crystal, space group, case, theory, remark, calculated minimum direct energy gap [eV], measured
barium metatitanate (BaTiO₃), Amm2, +3% uniaxial strain along [010], PW91, -, 2.875, "unstrained BaTiO3 (P4mm): smallest direct gap = 3.05 eV (298 K, optical absorption)"
GaAlN₂O₈, C2, +1.6% biaxial strain in the (001) plane, HSE06@PBE, -, 6.192, -
laitakarite (Bi₄Se₃), R3̄m, +0.8% biaxial strain in the (0001) plane, r2SCAN+rVV10, doubtful: the gap is so narrow that the bands may be crossed or inverted, 0.063, -
In₄TeSeS₂, Pm, "-2.25% biaxial strain in the (001) plane, other dimensions held", HSE06@PBE, -, 1.802, -
burnt lime (CaO), -, at 9 GPa, r2SCAN meta-GGA, -, 4.515, "CaO (NaCl type, Fm-3m) at ambient pressure: smallest direct gap = 6.88 eV (single crystal, 2 K, direct gap at X point)"
MgZnHf2O6, R3, -0.8% biaxial strain in the (0001) plane, PW91, -, 4.795, -
ordered Sc₀.₅Al₀.₅N, R3m, -, DFT (PBEsol), -, 3.108, -
rock-salt lead monosulfide, -, -, GW (G0W0 from LDA), -, 0.860, "smallest direct gap = 0.41 eV (rocksalt, 300 K)"
Bi₂In₂SeTe₅, -, ultrathin sheet, DFT (PBEsol), -, 0.595, -
ordered MoS₀.₅Se₁.₅, P3̄m1, -1.6% biaxial strain in the (0001) plane, HSE06@PBE, -, 2.128, -
cubic antiperovskite Ca₃SnO, -, +1.2% shear strain between [001] and [110], HSEsol, -, 0.344, -
tin scandium tantalum oxide (Sn₂ScTaO₆), P4/mmm, -, HSE03, -, 2.306, -
lead(II) selenite (PbSeO₃), -, "ultrathin sheet, +3% biaxial strain in its plane", PBE0@PBE, -, 5.632, -
ordered Si₀.₇₅Sn₀.₂₅, P4̄m2, -1.6% biaxial strain in the (001) plane, GW (G0W0 from PBE), -, 0.959, -
cubic hafnium(IV) oxide, -, -, r2SCAN meta-GGA, -, 4.061, HfO2 (phase not stated): smallest direct gap = 5.9 eV
barium lanthanum silver sulfide (Ba₂LaAg₅S₆), C2/m, -, HSE06@PBE, -, 2.609, -